[SOGGA] orthorhombic Nb2CN (space group Amm2): average volume per atom = 12 Å^3/atom
[PBEsol+DMFT] orthorhombic TiSi3C4 (space group Amm2), [010] axis strained uniaxially by +0.75%: calculated electronic band gap = 1.4 eV